r²SCAN run on TiFeNiSn (F-43m) finished: colour CIELAB (L*) = 75, colour CIELAB (a*) = 0.00, colour CIELAB (b*) = -2, colour CIELAB (C*) = 2
r²SCAN+rVV10 run on In4SnSe8 (R3m) finished: formation energy = -0.61 eV/atom